a single Ir adatom on Ir(110)-(1×2), with missing rows by r²SCAN+rVV10 => nearest-neighbour distance to Ir at the saddle point for the most facile hop 2.39 Å, adatom height at the transition state of the easiest hop, relative to the clean surface's outermost atom 0.04 Å, Bader charge at the saddle point of the lowest-barrier hop -0.01 e, magnitude of the adatom's Hirshfeld magnetic moment (spin only) at the easiest hop's transition state 0.42 μB
isolated Co adatom on a pseudomorphic Ir monolayer on Ru(0001) by r²SCAN+rVV10 (remark: the added element's arrangement is assumed) => d(ad–Ir), shortest, most stable site 2.45 Å, vertical adatom height in the most favourable adsorption site, referenced to the clean surface's outermost atom 1.88 Å, Bader charge q in the most favorable site 0.47 e, adatom local spin magnetic moment, magnitude, by Hirshfeld analysis at the energetically most favourable site 2.23 μB, hcp versus fcc hollow energy difference, hcp minus fcc -0.042 eV